{"formula": "a-In-Ga-O (cation ratio In:Ga = 1:2)", "case": "16 O atoms (those within 4 Å of the defect) at an O vacancy (charge +2; the missing O was bonded to 2 In and 1 Ga; nearest metals In at 1.6 Å, Ga at 2.6 Å, In at 2.6 Å, Ga at 3.1 Å and Ga at 3.6 Å)", "xc": "r2SCAN", "remark": "not checked against measurements; a learned potential made the glass; includes a lasting rearrangement of the glass; without the cell's charged background, about 0.2 eV higher per unit of positive charge", "mean O 1s binding energy shift in the initial-state approximation, relative to the same atoms without the defect [eV]": 0.20}
{"formula": "a-In-Zn-O (cation ratio In:Zn = 1:2)", "case": "11 O atoms (those within 4 Å of the defect) at interstitial H (charge -1; as H on metal; nearest metals Zn at 1.6 Å, Zn at 1.9 Å, In at 2.2 Å, Zn at 3.0 Å and In at 3.4 Å)", "xc": "r2SCAN", "remark": "not checked against measurements; a learned potential made the glass; usually not the lowest form at this charge; without the cell's charged background, about 0.2 eV higher per unit of positive charge", "mean O 1s binding energy shift in the initial-state approximation, relative to the same atoms without the defect [eV]": -0.03}
{"formula": "a-Ga-Zn-O (cation ratio Ga:Zn = 2:1)", "case": "14 O atoms (those within 4 Å of the defect) at an O vacancy holding one H (charge +1; as H on metal; the missing O was bonded to 2 Ga and 1 Zn; nearest metals Ga at 2.1 Å, Zn at 2.4 Å, Ga at 2.5 Å, Ga at 2.6 Å and Zn at 3.2 Å)", "xc": "r2SCAN", "remark": "not checked against measurements; a learned potential made the glass; without the cell's charged background, about 0.2 eV higher per unit of positive charge", "mean O 1s binding energy shift in the initial-state approximation, relative to the same atoms without the defect [eV]": 0.21}
{"formula": "amorphous In-Zn oxide (In:Zn = 5:1)", "case": "13 O atoms (those within 4 Å of the defect) at an O vacancy (charge 0; the missing O was bonded to 3 In and 1 Zn; nearest metals In at 2.0 Å, In at 2.2 Å, In at 2.5 Å, Zn at 3.3 Å and In at 3.5 Å)", "xc": "r2SCAN", "remark": "not checked against measurements; a learned potential made the glass; it may ionize in a larger cell", "mean O 1s binding energy shift in the initial-state approximation, relative to the same atoms without the defect [eV]": 0.00}
{"formula": "amorphous multicomponent oxide with In, Ga and Zn cations in a mole ratio of 1:4:1", "case": "14 O atoms (those within 4 Å of the defect) at an O vacancy holding one H (charge +1; as H on metal; the missing O was bonded to 1 In and 3 Ga; nearest metals Ga at 1.9 Å, Ga at 2.1 Å, Ga at 2.5 Å, In at 2.5 Å and Ga at 3.2 Å)", "xc": "r2SCAN", "remark": "not checked against measurements; a learned potential made the glass; without the cell's charged background, about 0.2 eV higher per unit of positive charge", "mean O 1s binding energy shift in the initial-state approximation, relative to the same atoms without the defect [eV]": 0.19}
{"formula": "amorphous multicomponent oxide with In, Ga and Zn cations in a mole ratio of 3:2:1", "case": "11 non-hydroxyl O atoms (those within 4 Å of the defect) at interstitial H (charge -1; as a hydroxyl; nearest metals Ga at 2.3 Å, In at 2.3 Å, In at 2.6 Å, In at 2.9 Å and Ga at 2.9 Å)", "xc": "r2SCAN", "remark": "not checked against measurements; a learned potential made the glass; it may ionize in a larger cell; metals trap two of the electrons, and in HSE06 such forms are almost never as stable as charge +1; without the cell's charged background, about 0.2 eV higher per unit of positive charge", "mean O 1s binding energy shift in the initial-state approximation, relative to the same atoms without the defect [eV]": -0.07}
{"formula": "amorphous multicomponent oxide with In, Ga and Zn cations in a mole ratio of 10:1:1", "case": "10 O atoms (those within 4 Å of the defect) at an O vacancy (charge +2; the missing O was bonded to 3 In; nearest metals In at 1.8 Å, In at 2.4 Å, In at 2.5 Å, In at 3.2 Å and In at 3.3 Å)", "xc": "r2SCAN", "remark": "not checked against measurements; a learned potential made the glass; without the cell's charged background, about 0.2 eV higher per unit of positive charge", "mean O 1s binding energy shift in the initial-state approximation, relative to the same atoms without the defect [eV]": 0.12}
{"formula": "amorphous multicomponent oxide with In, Ga and Zn cations in a mole ratio of 2:1:3", "case": "11 non-hydroxyl O atoms (those within 4 Å of the defect) at interstitial H (charge -1; as a hydroxyl; nearest metals Zn at 2.4 Å, Ga at 2.4 Å, Zn at 2.4 Å, Zn at 2.7 Å and Ga at 3.1 Å)", "xc": "r2SCAN", "remark": "not checked against measurements; a learned potential made the glass; it may ionize in a larger cell; metals trap two of the electrons, and in HSE06 such forms are almost never as stable as charge +1; without the cell's charged background, about 0.2 eV higher per unit of positive charge", "mean O 1s binding energy shift in the initial-state approximation, relative to the same atoms without the defect [eV]": 0.04}
{"formula": "a-In-Ga-O (cation ratio In:Ga = 3:1)", "case": "12 O atoms (those within 4 Å of the defect) at interstitial H (charge -1; as H on metal; nearest metals In at 1.8 Å, In at 1.9 Å, In at 3.0 Å, In at 3.1 Å and In at 3.1 Å)", "xc": "r2SCAN", "remark": "not checked against measurements; a learned potential made the glass; usually not the lowest form at this charge; without the cell's charged background, about 0.2 eV higher per unit of positive charge", "mean O 1s binding energy shift in the initial-state approximation, relative to the same atoms without the defect [eV]": -0.21}
{"formula": "amorphous multicomponent oxide with In, Ga and Zn cations in a mole ratio of 4:1:1", "case": "12 O atoms (those within 4 Å of the defect) at an O vacancy holding one H (charge +1; as H on metal; the missing O was bonded to 3 In and 1 Zn; nearest metals In at 2.2 Å, In at 2.3 Å, Zn at 2.5 Å, In at 2.6 Å and Ga at 3.3 Å)", "xc": "r2SCAN", "remark": "not checked against measurements; a learned potential made the glass; without the cell's charged background, about 0.2 eV higher per unit of positive charge", "mean O 1s binding energy shift in the initial-state approximation, relative to the same atoms without the defect [eV]": 0.17}
{"formula": "a-Ga-Zn-O (cation ratio Ga:Zn = 5:1)", "case": "12 O atoms (those within 4 Å of the defect) at an O vacancy (charge +2; the missing O was bonded to 3 Ga; nearest metals Ga at 1.5 Å, Ga at 2.0 Å, Ga at 2.8 Å, Ga at 3.0 Å and Ga at 3.4 Å)", "xc": "r2SCAN", "remark": "not checked against measurements; a learned potential made the glass; without the cell's charged background, about 0.2 eV higher per unit of positive charge", "mean O 1s binding energy shift in the initial-state approximation, relative to the same atoms without the defect [eV]": -0.29}
{"formula": "non-crystalline In2O3", "case": "11 non-hydroxyl O atoms (those within 4 Å of the defect) at interstitial H (charge +1; as a hydroxyl; nearest metals In at 2.6 Å, In at 2.7 Å, In at 2.7 Å, In at 2.9 Å and In at 2.9 Å)", "xc": "r2SCAN", "remark": "not checked against measurements; a learned potential made the glass; without the cell's charged background, about 0.2 eV higher per unit of positive charge", "mean O 1s binding energy shift in the initial-state approximation, relative to the same atoms without the defect [eV]": 0.14}